Compound, System, Functional, Remark, s-like net spin within the atom's PAW radius [electrons], Atomic p spin population (PAW sphere) [electrons], d component of the site-projected spin magnetisation (PAW sphere) [electrons]
amorphous InGaZnO4 of low density (5.24 g/cm³), "Zn atom (neighbours O at 1.85, 1.86 and 2.00 Å; nearest metal Ga at 2.72 Å; 4.1 Å from the defect) at an O vacancy (charge +1; the missing O was bonded to 1 In, 1 Ga and 1 Zn; nearest metals In at 1.8 Å, Zn at 2.1 Å, Ga at 2.8 Å, In at 3.0 Å and Ga at 3.3 Å)", LAK on r2SCAN geometries, a learned potential made the glass; this form is never the stable one in HSE06, 0.005, 0.003, 0.000